{"compound": "HCOOH* → HCOO* + H* on Mo(110) precovered with 2.9 (CH₃)₃CN/nm²", "system": "1.75 nm² cell", "method": "r²SCAN+rVV10//rev-vdW-DF2", "remark": "the same calculation in rev-vdW-DF2 missed its lab check on clean surfaces' barriers", "activation energy from the adsorbed reactant [eV]": 0.43, "reverse activation barrier from the separately adsorbed products [eV]": 1.97}
{"compound": "the reaction O2* → 2 O* on Ru(0001) precovered with 3.1 Me-amd per nm²", "system": "1.59 nm² cell, Me-amd: N,N'-dimethylacetamidinate", "method": "optB88-vdW//rev-vdW-DF2", "remark": "the same calculation in rev-vdW-DF2 missed its lab check on clean surfaces' barriers", "activation energy from the adsorbed reactant [eV]": 0.05, "reverse activation barrier from the separately adsorbed products [eV]": 3.49}
{"compound": "the reaction Ni(Me-amd)* → Ni* + Me-amd* on Al-terminated Ni2Al3(10-11)", "system": "Me-amd: N,N'-dimethylacetamidinate", "method": "optB88-vdW//rev-vdW-DF2", "remark": "the same calculation in rev-vdW-DF2 missed its lab check", "activation energy from the adsorbed reactant [eV]": 0.55}
{"compound": "Ru(CO)₄* → Ru(CO)₃* + CO* on H-precovered, Al-terminated RuAl(100) (13.0 H/nm²)", "system": "1.07 nm² cell", "method": "r²SCAN+rVV10//rev-vdW-DF2", "remark": "the same calculation in rev-vdW-DF2 missed its lab check on clean surfaces' barriers; the layer rearranges into a higher form than its reference, and a lower one may exist; it may split as it lands; the saddle has no imaginary mode on a rigid slab", "activation energy from the adsorbed reactant [eV]": 0.11}
{"compound": "reaction Rh(MeCp)(chd)* → Rh(cyclo[CH2CHCHCHCHCH])(MeCp)* + H* on Rh(100)", "system": "chd: 1,3-cyclohexadiene", "method": "RPBE//rev-vdW-DF2", "remark": "an adsorbed state has a lower form, perhaps behind a barrier; a lower path, on which other bonds change too, may exist; the reactant is unbound in this method, so this means little", "activation energy from the adsorbed reactant [eV]": 0.96}
{"compound": "SiFCH₃(ads) → SiCH₃(ads) + F(ads) on NiSi(010) (Ni/Si termination, b < a < c)", "method": "r²SCAN+rVV10//rev-vdW-DF2", "remark": "the same calculation in rev-vdW-DF2 missed its lab check", "activation energy from the adsorbed reactant [eV]": 0.28}
{"compound": "Ir(CH₂CHCH₂)(CO)₃* → Ir(CH₂CCH₂)(CO)₃* + H* on Ir(111) precovered with 3.1 CH₂CHCH₂/nm²", "system": "1.61 nm² cell", "method": "RPBE//rev-vdW-DF2", "remark": "a bond is so stretched that an adsorbate may be little more than its pieces; a ligand is bound by another atom than usual; the barrier may be far too high, as the path may not begin at the reactant's lowest pose; the reactant is unbound in this method, so this means little", "activation energy from the adsorbed reactant [eV]": 0.60}
{"compound": "CH₃C(CH)N(ads) → CH₂C(CH)N(ads) + H(ads) on CoSi₂(110) with mixed Co/Si termination", "method": "rev-vdW-DF2", "remark": "this method missed its lab check", "activation energy from the adsorbed reactant [eV]": 0.98}